Formula; Space group; System; Method; Remark; Result
Si2CGe; No. 12; (010) facet, 7.0-Å-thick slab; DFT (LDA); doubtful: it includes the strain energy of another functional's geometry; γ_surf 1.09 J/m²
VCr2; No. 63; (010) facet, 6.1-Å-thick slab; DFT-r2SCAN; -; WF 4.95 eV
TiMoN; No. 129; -; WC; -; D(E) averaged from about 0.4 eV below to about 0.4 eV above E_F 0.572 states/eV per atom
Sr4GaBi; No. 15; -; PET-MAD-S 1.6 (machine-learned potential); -; V/N 40.6 Å^3/atom
SrCaNI; No. 166; (11-20) facet, 3.9-Å-thick slab; HISS; -; EA 1.62 eV
CsAlTe2; C2; Sb substituting for Te (4-fold site), 1 in 16; DFT-HSE06; -; "theoretical energy gap between occupied and unoccupied states 1.341 eV; total spin moment m_s of the cell 1 Bohr magnetons; largest local magnetic moment (spin contribution) 0.357 Bohr magnetons"
Ti3Ta2NbRu6; P4mm; neutral Ti vacancy (site 1 of 3), 24-atom cell; DFT-r2SCAN; -; D(E) averaged from about 0.4 eV below to about 0.4 eV above E_F 0.540 states/eV per atom
rutile-type silicon(IV) oxide; -; vanadium substitutional on silicon, on 1 of 16 sublattice sites; DFT-r2SCAN; -; "total spin moment m_s of the cell 1 Bohr magnetons; largest local magnetic moment (spin contribution) 0.866 Bohr magnetons"
Hf3PtS8; P2/m; -; HSE06+D3(BJ); -; theoretical bandgap energy 1.82 eV
scheelite-type strontium molybdate(VI); -; Mg_Mo, on 1 of 4 sublattice sites; SCAN+rVV10; -; "theoretical maximum gap around the Fermi energy 1.873 eV; theoretical energy gap between occupied and unoccupied states 1.402 eV"
ScRu2P2; No. 139; (100) facet, 6.0-Å-thick slab; DFT-PBEsol; -; D(E) averaged from about 0.2 eV below to about 0.2 eV above E_F 0.650 states/eV per atom
ZnIrF6; No. 148; Fe_Ir, on 1 of 4 sublattice sites; r²SCAN+rVV10; -; "total spin moment m_s of the cell 9 Bohr magnetons; largest local magnetic moment (spin contribution) 4.195 Bohr magnetons"
Hf8In3GaC4; No. 44; -; DFT-PBEsol; -; enthalpy of formation -0.79 eV/atom
SnGe4S4Se; No. 8; neutral Vac_S (site 4 of 4), 30-atom cell, μ_i = μ_i(pure element); OFR2; doubtful: it includes the strain energy of another functional's geometry; defect formation energy 1.90 eV
In3Se2S2; No. 12; (110) facet, 14.8-Å-thick slab; DFT-r2SCAN; -; ionization energy 5.54 eV
Co7Cu; No. 44; -; EAM (force field); -; bulk elastic modulus 180 GPa
In8Se5S3; No. 8; -; HSE06+D3; -; V/N 29.1 Å^3/atom
CuAlTe2; I-42d; Ir substituting for Cu, 1 in 8; TPSS; doubtful: it includes the strain energy of another functional's geometry; ΔE_sub 2.31 eV
Co2NiCu; No. 119; -; DFT-HSE06; -; theoretical bandgap energy 0.00 eV
Ga2S2Se; No. 109; Al_Ga, on 1 of 12 sublattice sites; AK13; -; "theoretical maximum gap around the Fermi energy 3.487 eV; theoretical energy gap between occupied and unoccupied states 3.487 eV"
Pt2SnBi; -; thin film exposing the (001) face, thickness ≈ 15 Å, indexed as {10-10} in the underlying hexagonal cell, As substituted for the outermost Bi; DFT-r2SCAN; -; theoretical bandgap energy 0.00 eV
TiBi4; C2/c; Hf substituting for Ti, 1 in 6; HISS; -; D(E) averaged from about 0.4 eV below to about 0.4 eV above E_F 0.463 states/eV per atom
TaVO5; No. 85; (100) facet, 13.6-Å-thick slab; sX-LDA; -; EA 5.82 eV
MgMnAu2; No. 123; vanadium substitutional on manganese, on 1 of 8 sublattice sites; GAM; doubtful: it includes the strain energy of another functional's geometry; ΔE_sub 1.09 eV